Calculated properties

| Compound | Symmetry | System | Method | Remark | Result |
|---|---|---|---|---|---|
| SrPtIn | Pnma | wavelength: 827, thickness: 10 | r2SCAN | - | least plasma energy over polarisations 3.42 eV; ratio of the second-greatest to the greatest of the three principal plasma energies 0.74; reflectance at 827 nm 62 %; plasmonic quality −ε1/ε2 at 827 nm 0.56; lightness L* 72; redness a* 8 |
| (211)-oriented triclinic CaSi$_{2}$O$_{5}$ surface | - | - | r2SCAN | - | ionization energy 6.77 eV |
| NiSeO$_{4}$ | Cmcm | - | r²SCAN+U | - | free path beyond which half of the heat is carried at 300 K by the Boltzmann equation in r2SCAN+U 38.4 nm; share of the heat-carrying phonons' scattering that is by four-phonon collisions at 300 K by the Boltzmann equation in r2SCAN+U 4.2 %; rise in the lattice thermal conductivity in r2SCAN+U at 300 K with one isotope of each element 1.64 % |
| Au$_{3}$Pb | I4/mmm | - | r2SCAN | - | formation energy 0.04 eV per atom |
| NdPd3Se4 | Pm-3n | (211) surface | r2SCAN | - | surface energy 0.69 J/m² |
| zinc blende GeSi | - | - | r2SCAN | - | density-of-states mass of the electrons 1.20 mₑ; density-of-states mass of the holes 0.95 mₑ; electrons' least distance to the next band, among the states near their edge 0.30 eV; electron mass in the lightest direction 0.29 mₑ; electron mass in the heaviest direction 0.29 mₑ; distance from the electrons' edge to the other spin's 0.00 eV |
| GdTe3 | Cmcm | - | r2SCAN | - | depth of absorption at 30.4 nm by TDDFT 31.0 nm; depth of absorption at 58.4 nm by TDDFT 49.8 nm; reflectance at 30.4 nm by TDDFT 0.24 %; reflectance at 58.4 nm by TDDFT 2.08 % |
| Y3Te2Se2 | C2/m | - | r²SCAN+rVV10 | - | bulk modulus 50 GPa |
| Ca3MgAl8 | R3m | - | r2SCAN | - | volume 20.5 Å³ per atom |
| (103)-oriented KAlSb$_{4}$ surface | Pnma | - | r2SCAN | perhaps lowered by a distortion | surface energy 0.45 J/m² |
| LiSrBS$_{3}$ | Pnma | - | r2SCAN | - | formation energy -1.45 eV per atom |
| CaRu2IrB2 | Cmmm | - | r2SCAN | - | bulk modulus 221 GPa |